Relaxed structures from a DFT study of TaCl5 adsorbed on hydroxylated wurtzite ZnO(0001), with 5.6 bridging OH per nm²

They can include metastable forms and reference structures, such as a clean host or a free molecule. Learned potentials proposed many of the starting structures, and made any amorphous part.

A slab (Cl5H12O54TaZn48), relaxed in r2SCAN+rVV10 with the first 54 atoms held:
120
Lattice="11.174 0 0 -5.587 9.677 0 0 0 33" pbc="T T F"
H 0.863 1.576 5
H 6.45 1.576 5
H 0.863 4.802 5
H 6.45 4.801 5
H 0.863 8.027 5
H 6.45 8.027 5
O 0.86 1.577 5.964
O 6.447 1.577 5.964
O 3.672 3.197 5.997
O 9.259 3.197 5.997
O 0.86 4.803 5.964
O 6.447 4.803 5.964
O -1.915 6.423 5.997
O 3.672 6.423 5.997
O 0.86 8.028 5.964
O 6.447 8.029 5.964
O -1.915 9.648 5.997
O 3.672 9.649 5.997
Zn 4.475 1.585 6.592
Zn 10.062 1.585 6.592
Zn 1.898 3.19 6.626
Zn 7.486 3.19 6.626
Zn -1.112 4.81 6.592
Zn 4.475 4.81 6.592
Zn -3.688 6.416 6.626
Zn 1.899 6.416 6.626
Zn -1.112 8.036 6.592
Zn 4.475 8.036 6.592
Zn -3.688 9.642 6.626
Zn 1.898 9.642 6.626
O 4.606 1.587 8.586
O 10.193 1.587 8.586
O 1.752 3.179 8.559
O 7.339 3.179 8.559
O -0.981 4.812 8.586
O 4.606 4.812 8.586
O 1.752 6.405 8.559
O 7.339 6.405 8.559
O -0.981 8.038 8.586
O 4.606 8.038 8.586
O -3.836 9.63 8.559
O 1.752 9.63 8.559
Zn 3.638 3.2 9.166
Zn 9.225 3.2 9.166
Zn -1.949 6.425 9.166
Zn 3.638 6.425 9.166
Zn -1.949 9.651 9.166
Zn 3.638 9.651 9.166
Zn 0.864 1.565 9.272
Zn 6.451 1.565 9.272
Zn 0.864 4.791 9.272
Zn 6.451 4.79 9.272
Zn 0.864 8.016 9.272
Zn 6.451 8.016 9.272
O 3.601 3.226 11.121
O 9.236 3.165 11.139
O -1.966 6.383 11.15
O 3.614 6.449 11.131
O -1.983 9.67 11.136
O 6.408 1.549 11.204
O 0.89 1.577 11.235
O 0.884 4.815 11.204
O 6.475 4.796 11.211
O 0.839 8.076 11.192
O 3.61 9.628 11.17
O 6.456 7.994 11.275
Zn 4.558 4.823 11.714
Zn -1.047 8.038 11.715
Zn 4.524 1.625 11.789
Zn 10.169 1.55 11.764
Zn 7.376 3.141 11.797
Zn -0.991 4.781 11.773
Zn 1.762 6.463 11.828
Zn 4.543 8.023 11.829
Zn 1.802 3.22 11.923
Zn 7.406 6.368 11.925
Zn -3.786 9.634 11.888
Zn 1.764 9.652 11.933
O 4.628 4.919 13.635
O -1.154 8.032 13.641
O 10.223 1.505 13.742
O 4.409 1.727 13.72
O 7.404 3.06 13.734
O -0.93 4.694 13.724
O 1.714 6.627 13.749
O 4.553 7.997 13.833
O 7.324 0.017 13.898
O 1.765 3.257 13.879
O -3.789 9.599 13.909
O 7.447 6.277 13.982
Zn 9.264 3.118 14.243
Zn 3.551 6.379 14.348
Zn 6.454 7.934 14.33
Zn 3.718 0.024 14.353
Zn 0.883 1.61 14.4
Zn 6.406 4.616 14.371
Zn -1.773 6.334 14.369
Zn 3.601 9.641 14.397
Zn 6.228 1.601 14.584
Zn 3.676 3.411 14.564
Zn 0.925 4.979 14.593
Zn 0.632 8.107 14.558
O 5.532 3.285 15.684
O 2.792 5.008 15.686
O -0.21 6.411 15.696
O -0.3 9.667 15.685
O 9.583 0.139 16.336
O 5.874 7.774 16.309
H 5.157 8.441 16.424
H 5.24 0.005 16.646
Cl 9.056 3.228 16.58
H 5.638 3.335 16.639
H 2.843 5.063 16.645
H -0.31 6.336 16.649
Cl 0.957 1.669 16.756
H 6.432 7.891 17.087
Ta 9.817 1.159 17.818
Cl 7.67 0.951 18.641
Cl 5.174 9.139 19.094
Cl -0.638 2.779 19.412

A slab (Cl5H12O54TaZn48), relaxed in r2SCAN+rVV10 with the first 54 atoms held:
120
Lattice="11.174 0 0 -5.587 9.677 0 0 0 33" pbc="T T F"
H 0.863 1.576 5
H 6.45 1.576 5
H 0.863 4.802 5
H 6.45 4.801 5
H 0.863 8.027 5
H 6.45 8.027 5
O 0.86 1.577 5.964
O 6.447 1.577 5.964
O 3.672 3.197 5.997
O 9.259 3.197 5.997
O 0.86 4.803 5.964
O 6.447 4.803 5.964
O -1.915 6.423 5.997
O 3.672 6.423 5.997
O 0.86 8.028 5.964
O 6.447 8.029 5.964
O -1.915 9.648 5.997
O 3.672 9.649 5.997
Zn 4.475 1.585 6.592
Zn 10.062 1.585 6.592
Zn 1.898 3.19 6.626
Zn 7.486 3.19 6.626
Zn -1.112 4.81 6.592
Zn 4.475 4.81 6.592
Zn -3.688 6.416 6.626
Zn 1.899 6.416 6.626
Zn -1.112 8.036 6.592
Zn 4.475 8.036 6.592
Zn -3.688 9.642 6.626
Zn 1.898 9.642 6.626
O 4.606 1.587 8.586
O 10.193 1.587 8.586
O 1.752 3.179 8.559
O 7.339 3.179 8.559
O -0.981 4.812 8.586
O 4.606 4.812 8.586
O 1.752 6.405 8.559
O 7.339 6.405 8.559
O -0.981 8.038 8.586
O 4.606 8.038 8.586
O -3.836 9.63 8.559
O 1.752 9.63 8.559
Zn 3.638 3.2 9.166
Zn 9.225 3.2 9.166
Zn -1.949 6.425 9.166
Zn 3.638 6.425 9.166
Zn -1.949 9.651 9.166
Zn 3.638 9.651 9.166
Zn 0.864 1.565 9.272
Zn 6.451 1.565 9.272
Zn 0.864 4.791 9.272
Zn 6.451 4.79 9.272
Zn 0.864 8.016 9.272
Zn 6.451 8.016 9.272
O 3.603 3.224 11.121
O 9.238 3.164 11.139
O -1.964 6.382 11.15
O 3.615 6.448 11.131
O -1.98 9.669 11.136
O 6.41 1.548 11.204
O 0.892 1.576 11.235
O 0.885 4.814 11.203
O 6.477 4.794 11.211
O 0.841 8.076 11.193
O 3.611 9.627 11.17
O 6.457 7.992 11.274
Zn 4.56 4.822 11.714
Zn -1.045 8.037 11.715
Zn 10.171 1.549 11.765
Zn 4.526 1.624 11.79
Zn 7.379 3.139 11.798
Zn -0.989 4.779 11.774
Zn 1.764 6.463 11.828
Zn 4.545 8.023 11.829
Zn 1.804 3.22 11.921
Zn 7.408 6.367 11.924
Zn -3.784 9.633 11.886
Zn 1.767 9.651 11.935
O 4.632 4.918 13.635
O -1.149 8.031 13.641
O 10.227 1.502 13.742
O 4.413 1.726 13.721
O 7.408 3.058 13.736
O -0.927 4.691 13.725
O 1.717 6.625 13.749
O 4.557 7.994 13.833
O 7.331 0.016 13.901
O 1.769 3.256 13.877
O -3.785 9.595 13.906
O 7.452 6.274 13.98
Zn 9.268 3.115 14.245
Zn 3.555 6.377 14.348
Zn 6.458 7.93 14.327
Zn 3.722 0.023 14.353
Zn 0.888 1.608 14.396
Zn 6.409 4.615 14.371
Zn -1.769 6.332 14.368
Zn 3.608 9.639 14.401
Zn 6.231 1.6 14.585
Zn 3.68 3.41 14.563
Zn 0.929 4.977 14.593
Zn 0.636 8.106 14.558
O 5.536 3.284 15.684
O 2.796 5.005 15.686
O -0.206 6.409 15.696
O -0.296 9.665 15.686
O 9.607 0.13 16.338
O 5.878 7.749 16.305
H 5.168 8.421 16.427
H 5.241 0.002 16.646
Cl 9.068 3.209 16.584
H 5.641 3.336 16.639
H 2.847 5.06 16.644
H -0.306 6.333 16.65
Cl 0.984 1.666 16.748
H 6.438 7.851 17.084
Ta 9.853 1.147 17.82
Cl 7.718 0.924 18.666
Cl 5.233 9.131 19.087
Cl -0.601 2.774 19.407

A slab (Cl5H12O54TaZn48), relaxed in r2SCAN+rVV10 with the first 54 atoms held:
120
Lattice="11.174 0 0 -5.587 9.677 0 0 0 33" pbc="T T F"
H 0.863 1.576 5
H 6.45 1.576 5
H 0.863 4.802 5
H 6.45 4.801 5
H 0.863 8.027 5
H 6.45 8.027 5
O 0.86 1.577 5.964
O 6.447 1.577 5.964
O 3.672 3.197 5.997
O 9.259 3.197 5.997
O 0.86 4.803 5.964
O 6.447 4.803 5.964
O -1.915 6.423 5.997
O 3.672 6.423 5.997
O 0.86 8.028 5.964
O 6.447 8.029 5.964
O -1.915 9.648 5.997
O 3.672 9.649 5.997
Zn 4.475 1.585 6.592
Zn 10.062 1.585 6.592
Zn 1.898 3.19 6.626
Zn 7.486 3.19 6.626
Zn -1.112 4.81 6.592
Zn 4.475 4.81 6.592
Zn -3.688 6.416 6.626
Zn 1.899 6.416 6.626
Zn -1.112 8.036 6.592
Zn 4.475 8.036 6.592
Zn -3.688 9.642 6.626
Zn 1.898 9.642 6.626
O 4.606 1.587 8.586
O 10.193 1.587 8.586
O 1.752 3.179 8.559
O 7.339 3.179 8.559
O -0.981 4.812 8.586
O 4.606 4.812 8.586
O 1.752 6.405 8.559
O 7.339 6.405 8.559
O -0.981 8.038 8.586
O 4.606 8.038 8.586
O -3.836 9.63 8.559
O 1.752 9.63 8.559
Zn 3.638 3.2 9.166
Zn 9.225 3.2 9.166
Zn -1.949 6.425 9.166
Zn 3.638 6.425 9.166
Zn -1.949 9.651 9.166
Zn 3.638 9.651 9.166
Zn 0.864 1.565 9.272
Zn 6.451 1.565 9.272
Zn 0.864 4.791 9.272
Zn 6.451 4.79 9.272
Zn 0.864 8.016 9.272
Zn 6.451 8.016 9.272
O 9.208 3.148 11.134
O 3.613 3.21 11.131
O -2.004 6.393 11.146
O 3.577 6.448 11.132
O 3.626 9.618 11.14
O -1.965 9.675 11.134
O 0.872 1.604 11.235
O 6.461 1.578 11.204
O 0.854 4.794 11.216
O 6.483 4.804 11.235
O 0.831 7.998 11.192
O 6.487 8.034 11.26
Zn 4.573 1.609 11.746
Zn -1.042 4.775 11.748
Zn 4.556 4.839 11.68
Zn -1.056 8.024 11.716
Zn 10.148 1.552 11.783
Zn 4.572 8.014 11.763
Zn 1.766 9.606 11.817
Zn 1.812 0.009 11.895
Zn 1.802 3.221 11.927
Zn 7.399 3.165 11.902
Zn 1.746 6.409 11.918
Zn 7.379 6.406 11.959
O 4.572 4.942 13.604
O -1.157 8.028 13.638
O 10.147 1.426 13.741
O 4.613 1.679 13.693
O -1.12 4.715 13.677
O 4.626 7.977 13.738
O 1.721 9.527 13.749
O 1.857 0.091 13.898
O 7.401 3.119 13.876
O 1.882 3.277 13.901
O 1.69 6.418 13.874
O 7.344 6.404 14.044
Zn 3.78 3.303 14.331
Zn 3.565 6.453 14.338
Zn 3.575 9.533 14.298
Zn 3.772 0.037 14.351
Zn 6.353 4.694 14.392
Zn -1.869 6.374 14.372
Zn 6.447 8.137 14.393
Zn 6.427 1.444 14.495
Zn 0.794 1.704 14.514
Zn 9.317 3.072 14.476
Zn 0.67 4.816 14.618
Zn 0.636 8.006 14.584
O -0.114 3.152 15.687
O -0.311 6.411 15.707
O -0.235 9.666 15.663
O 5.157 3.827 15.848
O 3.115 8.766 16.13
H 4.265 5.05 16.328
O 3.607 5.812 16.265
Cl 8.077 1.942 16.544
H 5.511 3.256 16.539
Cl -5.199 9.373 16.477
H -0.204 3.014 16.638
H -0.231 9.658 16.626
H -0.4 6.407 16.665
H 3.766 6.429 16.994
Ta 3.525 9.529 17.68
Cl -0.844 1.551 18.799
Cl 1.524 9.436 18.825
Cl 4.31 7.692 18.872

A slab (Cl5H12O54TaZn48), relaxed in r2SCAN+rVV10 with the first 54 atoms held:
120
Lattice="11.174 0 0 -5.587 9.677 0 0 0 33" pbc="T T F"
H 0.863 1.576 5
H 6.45 1.576 5
H 0.863 4.802 5
H 6.45 4.801 5
H 0.863 8.027 5
H 6.45 8.027 5
O 0.86 1.577 5.964
O 6.447 1.577 5.964
O 3.672 3.197 5.997
O 9.259 3.197 5.997
O 0.86 4.803 5.964
O 6.447 4.803 5.964
O -1.915 6.423 5.997
O 3.672 6.423 5.997
O 0.86 8.028 5.964
O 6.447 8.029 5.964
O -1.915 9.648 5.997
O 3.672 9.649 5.997
Zn 4.475 1.585 6.592
Zn 10.062 1.585 6.592
Zn 1.898 3.19 6.626
Zn 7.486 3.19 6.626
Zn -1.112 4.81 6.592
Zn 4.475 4.81 6.592
Zn -3.688 6.416 6.626
Zn 1.899 6.416 6.626
Zn -1.112 8.036 6.592
Zn 4.475 8.036 6.592
Zn -3.688 9.642 6.626
Zn 1.898 9.642 6.626
O 4.606 1.587 8.586
O 10.193 1.587 8.586
O 1.752 3.179 8.559
O 7.339 3.179 8.559
O -0.981 4.812 8.586
O 4.606 4.812 8.586
O 1.752 6.405 8.559
O 7.339 6.405 8.559
O -0.981 8.038 8.586
O 4.606 8.038 8.586
O -3.836 9.63 8.559
O 1.752 9.63 8.559
Zn 3.638 3.2 9.166
Zn 9.225 3.2 9.166
Zn -1.949 6.425 9.166
Zn 3.638 6.425 9.166
Zn -1.949 9.651 9.166
Zn 3.638 9.651 9.166
Zn 0.864 1.565 9.272
Zn 6.451 1.565 9.272
Zn 0.864 4.791 9.272
Zn 6.451 4.79 9.272
Zn 0.864 8.016 9.272
Zn 6.451 8.016 9.272
O 3.582 0.004 11.136
O 3.634 3.177 11.145
O 9.182 3.227 11.128
O -1.982 6.441 11.129
O 3.601 6.388 11.136
O 3.596 9.652 11.122
O 0.843 1.577 11.21
O 6.474 1.564 11.246
O 0.875 4.771 11.24
O 6.483 4.831 11.221
O 0.891 7.983 11.231
O 6.456 8.022 11.207
Zn 10.117 1.603 11.72
Zn -1.04 4.831 11.73
Zn 4.588 4.795 11.745
Zn 4.552 8.026 11.688
Zn -1.035 8.063 11.68
Zn 4.574 1.573 11.782
Zn 1.811 3.144 11.893
Zn 7.374 3.215 11.916
Zn 1.804 6.369 11.928
Zn 7.384 6.445 11.947
Zn -3.843 9.641 11.905
Zn 1.796 9.605 11.903
O 10.016 1.65 13.643
O 4.477 8.032 13.599
O -1.021 8.163 13.604
O 4.627 4.765 13.68
O -1.048 4.909 13.681
O 4.623 1.548 13.759
O 1.85 3.08 13.877
O 7.361 3.247 13.899
O -3.737 6.543 13.922
O 1.786 9.524 13.912
O -3.904 9.673 13.864
O 1.81 6.28 13.973
Zn 3.565 0.01 14.296
Zn 3.704 9.652 14.345
Zn 6.473 1.568 14.388
Zn 3.73 3.187 14.385
Zn 9.261 3.288 14.41
Zn 0.761 4.637 14.4
Zn 3.745 6.389 14.357
Zn -1.848 6.548 14.372
Zn 0.751 7.91 14.416
Zn 0.617 1.571 14.571
Zn 6.391 4.973 14.593
Zn 6.225 8.088 14.603
O 10.842 0.029 15.686
O -0.227 3.289 15.662
O 5.267 6.54 15.666
O -0.493 7.088 15.857
O 4.597 3.275 16.159
H -1.357 8.415 16.34
O -1.999 9.181 16.27
H 10.722 0.022 16.641
H -0.299 3.306 16.621
H 5.207 6.417 16.621
H -0.231 6.532 16.598
Cl 6.661 1.119 16.681
Cl 7.429 4.43 16.745
H 3.804 0.154 16.959
Ta 5.468 3.139 17.725
Cl 3.882 1.689 18.656
Cl 4.644 5.088 18.67
Cl 6.985 2.709 19.516

A slab (Cl5H12O54TaZn48), relaxed in r2SCAN+rVV10 with the first 54 atoms held:
120
Lattice="11.174 0 0 -5.587 9.677 0 0 0 33" pbc="T T F"
H 0.863 1.576 5
H 6.45 1.576 5
H 0.863 4.802 5
H 6.45 4.801 5
H 0.863 8.027 5
H 6.45 8.027 5
O 0.86 1.577 5.964
O 6.447 1.577 5.964
O 3.672 3.197 5.997
O 9.259 3.197 5.997
O 0.86 4.803 5.964
O 6.447 4.803 5.964
O -1.915 6.423 5.997
O 3.672 6.423 5.997
O 0.86 8.028 5.964
O 6.447 8.029 5.964
O -1.915 9.648 5.997
O 3.672 9.649 5.997
Zn 4.475 1.585 6.592
Zn 10.062 1.585 6.592
Zn 1.898 3.19 6.626
Zn 7.486 3.19 6.626
Zn -1.112 4.81 6.592
Zn 4.475 4.81 6.592
Zn -3.688 6.416 6.626
Zn 1.899 6.416 6.626
Zn -1.112 8.036 6.592
Zn 4.475 8.036 6.592
Zn -3.688 9.642 6.626
Zn 1.898 9.642 6.626
O 4.606 1.587 8.586
O 10.193 1.587 8.586
O 1.752 3.179 8.559
O 7.339 3.179 8.559
O -0.981 4.812 8.586
O 4.606 4.812 8.586
O 1.752 6.405 8.559
O 7.339 6.405 8.559
O -0.981 8.038 8.586
O 4.606 8.038 8.586
O -3.836 9.63 8.559
O 1.752 9.63 8.559
Zn 3.638 3.2 9.166
Zn 9.225 3.2 9.166
Zn -1.949 6.425 9.166
Zn 3.638 6.425 9.166
Zn -1.949 9.651 9.166
Zn 3.638 9.651 9.166
Zn 0.864 1.565 9.272
Zn 6.451 1.565 9.272
Zn 0.864 4.791 9.272
Zn 6.451 4.79 9.272
Zn 0.864 8.016 9.272
Zn 6.451 8.016 9.272
O 3.617 3.199 11.117
O -1.952 6.368 11.145
O 3.606 6.444 11.127
O 3.62 9.655 11.134
O 0.891 1.538 11.238
O 6.419 1.616 11.198
O 9.216 3.199 11.162
O 0.906 4.819 11.236
O 6.431 4.788 11.197
O 6.451 8.015 11.24
O 0.85 8.058 11.213
O -1.995 9.623 11.158
Zn 4.538 4.821 11.75
Zn -1.045 8.006 11.734
Zn 7.362 0.018 11.822
Zn 4.532 1.586 11.758
Zn 10.162 1.578 11.753
Zn -0.978 4.783 11.798
Zn 7.374 6.371 11.848
Zn 4.542 8.033 11.781
Zn 1.814 3.174 11.869
Zn 7.361 3.201 11.901
Zn 1.804 6.469 11.899
Zn -3.798 9.601 11.957
O 4.438 1.574 13.688
O 10.203 1.565 13.715
O 4.485 4.861 13.664
O -1.074 7.924 13.694
O 4.505 8.08 13.73
O 7.331 0.136 13.766
O 1.82 3.136 13.837
O -0.854 4.748 13.79
O 7.402 6.292 13.802
O 7.37 3.22 13.851
O 1.765 6.62 13.872
O -3.808 9.507 14.022
Zn 9.194 0.013 14.327
Zn 9.242 3.16 14.319
Zn -1.915 6.305 14.307
Zn 0.847 1.551 14.432
Zn 1.007 4.851 14.406
Zn 6.337 7.84 14.425
Zn 0.766 8.226 14.376
Zn -1.858 9.588 14.38
Zn 3.706 3.252 14.474
Zn 6.254 1.643 14.562
Zn 6.263 4.776 14.576
Zn 3.687 6.427 14.562
O 5.4 3.17 15.691
O 5.493 6.49 15.693
O -0.219 9.521 15.663
O -1.665 3.141 16.258
Cl 2.443 4.965 16.277
O -1.889 5.844 16.342
O 0.533 1.641 16.407
H -1.788 4.865 16.454
Cl 9.015 0.02 16.619
H 5.441 6.58 16.65
H -0.157 9.515 16.623
H 5.343 3.191 16.652
H 1.088 1.035 16.917
H -1.311 6.241 17.003
Ta -1.022 2.169 17.649
Cl -0.028 3.965 18.699
Cl 0.13 0.54 19.033
Cl 8.238 2.167 18.972

A slab (Cl5H12O54TaZn48), relaxed in r2SCAN+rVV10 with the first 54 atoms held:
120
Lattice="11.174 0 0 -5.587 9.677 0 0 0 33" pbc="T T F"
H 0.863 1.576 5
H 6.45 1.576 5
H 0.863 4.802 5
H 6.45 4.801 5
H 0.863 8.027 5
H 6.45 8.027 5
O 0.86 1.577 5.964
O 6.447 1.577 5.964
O 3.672 3.197 5.997
O 9.259 3.197 5.997
O 0.86 4.803 5.964
O 6.447 4.803 5.964
O -1.915 6.423 5.997
O 3.672 6.423 5.997
O 0.86 8.028 5.964
O 6.447 8.029 5.964
O -1.915 9.648 5.997
O 3.672 9.649 5.997
Zn 4.475 1.585 6.592
Zn 10.062 1.585 6.592
Zn 1.898 3.19 6.626
Zn 7.486 3.19 6.626
Zn -1.112 4.81 6.592
Zn 4.475 4.81 6.592
Zn -3.688 6.416 6.626
Zn 1.899 6.416 6.626
Zn -1.112 8.036 6.592
Zn 4.475 8.036 6.592
Zn -3.688 9.642 6.626
Zn 1.898 9.642 6.626
O 4.606 1.587 8.586
O 10.193 1.587 8.586
O 1.752 3.179 8.559
O 7.339 3.179 8.559
O -0.981 4.812 8.586
O 4.606 4.812 8.586
O 1.752 6.405 8.559
O 7.339 6.405 8.559
O -0.981 8.038 8.586
O 4.606 8.038 8.586
O -3.836 9.63 8.559
O 1.752 9.63 8.559
Zn 3.638 3.2 9.166
Zn 9.225 3.2 9.166
Zn -1.949 6.425 9.166
Zn 3.638 6.425 9.166
Zn -1.949 9.651 9.166
Zn 3.638 9.651 9.166
Zn 0.864 1.565 9.272
Zn 6.451 1.565 9.272
Zn 0.864 4.791 9.272
Zn 6.451 4.79 9.272
Zn 0.864 8.016 9.272
Zn 6.451 8.016 9.272
O 3.641 3.162 11.14
O 9.182 3.226 11.129
O 3.607 6.383 11.147
O -1.967 6.451 11.132
O 3.62 9.666 11.123
O 0.836 1.559 11.206
O 6.473 1.594 11.238
O 0.887 4.788 11.223
O 6.465 4.815 11.212
O 6.43 8.067 11.19
O -1.977 9.622 11.163
O 0.874 7.995 11.26
Zn -1.03 4.825 11.716
Zn 4.542 8.03 11.71
Zn 4.572 1.545 11.767
Zn 10.121 1.618 11.767
Zn 1.797 3.141 11.834
Zn 4.58 4.782 11.761
Zn 7.359 6.462 11.83
Zn -1.03 8.028 11.825
Zn 7.387 3.228 11.94
Zn 1.807 6.376 11.936
Zn -3.822 9.646 11.927
Zn 1.81 9.638 11.853
O -0.988 4.921 13.646
O 4.446 8.014 13.629
O 4.612 1.484 13.737
O 10.021 1.706 13.695
O 4.617 4.701 13.712
O 1.827 3.063 13.792
O 7.327 6.603 13.758
O -0.998 8.008 13.822
O 1.839 9.625 13.839
O 7.362 3.292 13.931
O -3.856 9.675 13.881
O 1.825 6.29 13.991
Zn 3.684 3.11 14.277
Zn 9.314 0.004 14.353
Zn 6.485 1.6 14.357
Zn 0.801 4.627 14.371
Zn 3.773 6.349 14.378
Zn -2.01 6.424 14.363
Zn 0.885 8 14.38
Zn -1.982 9.62 14.419
Zn -1.873 3.363 14.517
Zn 6.445 5 14.538
Zn 0.646 1.565 14.591
Zn 6.223 8.093 14.571
O -0.042 3.27 15.679
O 5.358 6.414 15.667
O 5.277 9.659 15.679
O 6.173 1.282 16.268
O 4.101 3.113 16.31
Cl -2.694 5.129 16.252
H 4.877 2.517 16.441
O 0.839 8.226 16.357
H -0.176 3.394 16.623
H 5.338 6.346 16.627
H 5.121 9.65 16.629
Cl -2.046 9.477 16.731
H 3.448 2.766 16.931
H 0.664 7.417 16.858
Ta 6.053 0.098 17.631
Cl 8.253 0.262 18.328
Cl -0.112 7.894 19.043
Cl 5.106 1.568 19.168

A slab (Cl5H12O54TaZn48), relaxed in r2SCAN+rVV10 with the first 54 atoms held:
120
Lattice="11.174 0 0 -5.587 9.677 0 0 0 33" pbc="T T F"
H 0.863 1.576 5
H 6.45 1.576 5
H 0.863 4.802 5
H 6.45 4.801 5
H 0.863 8.027 5
H 6.45 8.027 5
O 0.86 1.577 5.964
O 6.447 1.577 5.964
O 3.672 3.197 5.997
O 9.259 3.197 5.997
O 0.86 4.803 5.964
O 6.447 4.803 5.964
O -1.915 6.423 5.997
O 3.672 6.423 5.997
O 0.86 8.028 5.964
O 6.447 8.029 5.964
O -1.915 9.648 5.997
O 3.672 9.649 5.997
Zn 4.475 1.585 6.592
Zn 10.062 1.585 6.592
Zn 1.898 3.19 6.626
Zn 7.486 3.19 6.626
Zn -1.112 4.81 6.592
Zn 4.475 4.81 6.592
Zn -3.688 6.416 6.626
Zn 1.899 6.416 6.626
Zn -1.112 8.036 6.592
Zn 4.475 8.036 6.592
Zn -3.688 9.642 6.626
Zn 1.898 9.642 6.626
O 4.606 1.587 8.586
O 10.193 1.587 8.586
O 1.752 3.179 8.559
O 7.339 3.179 8.559
O -0.981 4.812 8.586
O 4.606 4.812 8.586
O 1.752 6.405 8.559
O 7.339 6.405 8.559
O -0.981 8.038 8.586
O 4.606 8.038 8.586
O -3.836 9.63 8.559
O 1.752 9.63 8.559
Zn 3.638 3.2 9.166
Zn 9.225 3.2 9.166
Zn -1.949 6.425 9.166
Zn 3.638 6.425 9.166
Zn -1.949 9.651 9.166
Zn 3.638 9.651 9.166
Zn 0.864 1.565 9.272
Zn 6.451 1.565 9.272
Zn 0.864 4.791 9.272
Zn 6.451 4.79 9.272
Zn 0.864 8.016 9.272
Zn 6.451 8.016 9.272
O 3.588 3.221 11.144
O 9.207 3.151 11.123
O -1.995 6.393 11.132
O 3.622 6.457 11.136
O -1.974 9.643 11.12
O 6.434 1.549 11.197
O 0.889 4.813 11.226
O 6.464 4.784 11.225
O 0.848 8.041 11.203
O 3.608 9.652 11.15
O 0.877 1.602 11.254
O 6.48 8.004 11.25
Zn 4.545 1.593 11.718
Zn -1.032 4.777 11.695
Zn 4.556 4.83 11.719
Zn -1.045 8.016 11.727
Zn 10.146 1.567 11.81
Zn 4.569 8.061 11.771
Zn 7.38 3.137 11.854
Zn 7.386 6.372 11.94
Zn 1.788 6.457 11.866
Zn -3.779 9.648 11.872
Zn 1.771 9.637 11.921
Zn 1.791 3.219 11.956
O 4.466 1.629 13.64
O -1.033 4.692 13.616
O -1.133 7.97 13.649
O 4.557 4.909 13.664
O 4.619 8.094 13.734
O 10.178 1.538 13.776
O 7.37 3.047 13.797
O 1.794 6.53 13.833
O 1.736 9.627 13.87
O -3.74 9.662 13.863
O 1.791 3.303 14.015
O 7.385 6.279 13.983
Zn 3.656 6.501 14.306
Zn 0.855 1.587 14.435
Zn 9.222 3.139 14.416
Zn 3.743 3.269 14.383
Zn 6.368 4.614 14.418
Zn 0.739 4.961 14.41
Zn -1.841 6.304 14.395
Zn 6.485 8.007 14.372
Zn -1.849 9.642 14.364
Zn 3.609 9.643 14.44
Zn 6.251 1.538 14.581
Zn 0.648 8.069 14.592
O 5.384 3.262 15.65
O -0.178 6.357 15.645
O -0.292 9.651 15.675
O 4.212 6.369 16.287
O 6.186 8.254 16.271
O 0.525 1.355 16.384
H 4.97 6.998 16.405
H 5.363 3.373 16.606
Cl -1.748 3.64 16.582
H -0.343 6.136 16.568
H -0.433 9.646 16.628
H -0.015 2.104 16.708
Cl 3.435 9.505 16.738
H 3.588 6.662 16.965
Ta -5.18 9.447 17.638
Cl -2.939 9.514 18.211
Cl 5.237 7.793 19.111
Cl -0.348 1.419 19.184
